DFT results

| crystal | symmetry | functional | lowest optical phonon at the zone centre (negative if imaginary) [cm⁻¹] |
|---|---|---|---|
| Sb3Se2 | R-3m | r2SCAN meta-GGA | 30.31 |